{"formula": "WMo2", "sg": "I4/mmm", "case": "(001) surface plane, film thickness 18.8 Å", "xc": "PBE", "density of states within about 0.2 eV of the Fermi level [states/eV per atom]": 0.779}
{"formula": "CuS2", "sg": "Pa-3", "case": "(001) surface, 8.7 Å film", "xc": "PBE", "density of states within about 0.2 eV of the Fermi level [states/eV per atom]": 0.613}
{"formula": "TiNbGe2", "sg": "Cmmm", "case": "(010) surface plane, film thickness 9.4 Å", "xc": "PBEsol", "density of states within about 0.2 eV of the Fermi level [states/eV per atom]": 0.691}
{"formula": "TiNbSiGe", "sg": "Cm", "case": "(010) surface, 7.2 Å film", "xc": "revPBE", "density of states within about 0.2 eV of the Fermi level [states/eV per atom]": 0.759}
{"formula": "CoAl3", "sg": "P4/mmm", "case": "(110) surface plane, film thickness 9.7 Å", "xc": "LDA", "remark": "doubtful", "density of states within about 0.2 eV of the Fermi level [states/eV per atom]": 0.663}
{"formula": "MnZn", "sg": "Pm-3m", "case": "(110) surface plane, film thickness 12.7 Å", "xc": "PBE", "remark": "not the ground state", "density of states within about 0.2 eV of the Fermi level [states/eV per atom]": 0.736, "largest spin moment on one atom [μB]": 3.329}
{"formula": "copper monoxide", "sg": "P63mc", "case": "(10-10) surface plane, film thickness 5.3 Å", "xc": "PBEsol", "density of states within about 0.2 eV of the Fermi level [states/eV per atom]": 0.705}
{"formula": "monoclinic Nb6C5", "sg": "C2/m", "case": "(110) surface plane, film thickness 13.6 Å", "xc": "PBE", "density of states within about 0.2 eV of the Fermi level [states/eV per atom]": 0.444}
{"formula": "TiMoN", "sg": "I-4m2", "case": "(100) surface plane, film thickness 6.4 Å", "xc": "PBE", "density of states within about 0.2 eV of the Fermi level [states/eV per atom]": 0.879}
{"formula": "Fe3Pd", "sg": "Cmmm", "case": "(010) surface, 4.2 Å film", "xc": "WC", "density of states within about 0.2 eV of the Fermi level [states/eV per atom]": 0.854, "spin polarisation near the Fermi level [%]": -61.83, "largest spin moment on one atom [μB]": 2.923}
{"formula": "antimony arsenide", "sg": "R3m", "case": "(11-20) surface plane, film thickness 4.0 Å", "xc": "LDA", "density of states within about 0.2 eV of the Fermi level [states/eV per atom]": 0.286}
{"formula": "Mn2SiGe", "sg": "P21", "case": "(100) surface, 9.1 Å film", "xc": "PBEsol", "density of states within about 0.2 eV of the Fermi level [states/eV per atom]": 0.621, "spin polarisation near the Fermi level [%]": -24.33, "largest spin moment on one atom [μB]": 2.713}
{"formula": "Al2CS", "sg": "R3m", "case": "(11-20) surface plane, film thickness 3.4 Å", "xc": "PBE", "density of states within about 0.2 eV of the Fermi level [states/eV per atom]": 0.505}
{"formula": "ReSTe", "sg": "R3m", "case": "2D form, 4-layer slab", "xc": "LDA (VWN)", "density of states within about 0.2 eV of the Fermi level [states/eV per atom]": 0.773}
{"formula": "TaNbN", "sg": "P3m1", "case": "(11-20) surface plane, film thickness 7.7 Å", "xc": "rev-vdW-DF2", "density of states within about 0.2 eV of the Fermi level [states/eV per atom]": 0.617}
{"formula": "Ni3Sn4", "sg": "C2/m", "case": "(110) surface plane, film thickness 7.8 Å", "xc": "PBE", "density of states within about 0.2 eV of the Fermi level [states/eV per atom]": 0.675}
{"formula": "PtNiGe2", "sg": "P21/m", "case": "(010) surface plane, film thickness 3.6 Å", "xc": "PBEsol", "density of states within about 0.2 eV of the Fermi level [states/eV per atom]": 0.496}
{"formula": "Ni2MnGa", "sg": "I4/mmm", "case": "(100) surface, 7.5 Å film", "xc": "PBEsol", "density of states within about 0.2 eV of the Fermi level [states/eV per atom]": 0.744, "spin polarisation near the Fermi level [%]": -8.74, "largest spin moment on one atom [μB]": 3.649}
{"formula": "CoNiGeSi", "sg": "Pmm2", "case": "(110) surface plane, film thickness 8.9 Å", "xc": "PBEsol", "density of states within about 0.2 eV of the Fermi level [states/eV per atom]": 0.617}
{"formula": "ordered Ta0.5Nb0.5C", "sg": "P-6m2", "case": "(11-20) surface plane, film thickness 7.5 Å", "xc": "PBE", "density of states within about 0.2 eV of the Fermi level [states/eV per atom]": 0.404}
{"formula": "TiAl2", "sg": "Cmmm", "case": "(010) surface, 12.2 Å film", "xc": "WC", "density of states within about 0.2 eV of the Fermi level [states/eV per atom]": 0.476}
{"formula": "Ni3In2Sb2", "sg": "Cm", "case": "(010) surface plane, film thickness 4.1 Å", "xc": "r2SCAN", "density of states within about 0.2 eV of the Fermi level [states/eV per atom]": 0.624}
{"formula": "zirconium(IV) telluride", "sg": "P-3m1", "xc": "r2SCAN", "density of states within about 0.2 eV of the Fermi level [states/eV per atom]": 0.280, "mean Fermi velocity [10⁵ m/s]": 5.207}
{"formula": "NiO", "sg": "Fm-3m", "case": "(110) surface, 4.4 Å film", "xc": "PBEsol", "remark": "not the ground state", "density of states within about 0.2 eV of the Fermi level [states/eV per atom]": 0.611}